Simulation summary

BaCu2Se4Sn (space group Ama2, orthorhombic) by r²SCAN and r²SCAN+rVV10 -> index of refraction for a-polarized light 2.974, n (E ∥ b) 2.761, index of refraction for c-polarized light 3.080
Sc2Te3 (space group C2/m, monoclinic) by HSE06 + spin-orbit coupling -> intrinsic σ/τ along the most conductive axis at room temperature 0.022 ×10¹⁸ per Ω m s, intrinsic σ/τ along the most conductive axis at 600 K 0.59 ×10¹⁸ per Ω m s, intrinsic σ/τ along the most conductive axis at 900 K 2.2 ×10¹⁸ per Ω m s, second-largest eigenvalue of the σ/τ tensor at zero doping and 300 K 0.022 ×10¹⁸ per Ω m s, second-largest eigenvalue of the σ/τ tensor at zero doping and 600 K 0.58 ×10¹⁸ per Ω m s, second-largest eigenvalue of the σ/τ tensor at zero doping and 900 K 2.2 ×10¹⁸ per Ω m s
CaOSeZn (space group P63mc, hexagonal) by DFT-r2SCAN -> square root of the c-axis mean-square displacement (MSD) of Se at 298 K 0.103 Å, 298 K rms displacement ⟨u_⊥c²⟩^(1/2) of selenium atoms 0.089 Å
Ca2O7Ta2 (space group C2/m, monoclinic), at 300 K by DFT-r2SCAN -> phonon frequency below which 50% of the heat is carried 46 cm^-1, phonon frequency below which 90% of the heat is carried 210 cm^-1
BaNbVO6 (space group P3), electrons by r²SCAN + spin-orbit coupling (remark: The electrons are so heavy that they may hop rather than move in bands, which the calculation assumes) -> thermoelectric power at 600 K and a carrier density of 1e+18 cm⁻³ -861 μV/K, thermoelectric power at 600 K and a carrier density of 1e+19 cm⁻³ -662 μV/K, thermoelectric power at 600 K and a carrier density of 1e+20 cm⁻³ -464 μV/K, thermoelectric power at 600 K and a carrier density of 1e+21 cm⁻³ -267 μV/K
KNaV2O6 (space group C2/c) by DFT-r2SCAN -> static dielectric constant ε0 6.7
corundum-type Co4Nb2O9 by r²SCAN+U -> convex hull distance ΔE_hull 1 meV atom⁻¹, crystal density 5.73 g/cm3
AuCs3Te2 (space group R-3c, rhombohedral) by r²SCAN+rVV10 -> specific heat cv at 298 K 0.174 J/g·K